At the r²SCAN + T-matrix and Boltzmann transport level, the Na interstitial (Na_{i}) in zincblende GeSi (modeled as ordered, charge state q = +1, no phonon scattering by electrons or holes) (remark: this method missed its lab check on dopants that give free carriers; the real, disordered material conducts heat much less well) shows a threshold defect concentration (10% decrease in lattice thermal conductivity κ_lat, 300 K) of 1.6e+19 per cm³ and a threshold defect concentration (50% decrease in lattice thermal conductivity κ_lat, 300 K) of 2.8e+20 per cm³.
According to PBEsol on r²SCAN+rVV10 geometries, a slab model of the monoclinic ZrO2 (111) surface (P21/c, free-standing, 2 cation layers) (with 4 adsorbed H2O per face in a 49 Å² surface unit cell) (remark: not checked against measurements; sensitive to the arrangement of H) has a vacuum-level difference ΔE_vac between the two sides (absolute value) of 0.01 eV.